Calculated properties

1. hexagonal LaPtTe (P-6m2): DFT (r2SCAN) lowest optical phonon at the zone centre (negative if imaginary) -41.84 cm⁻¹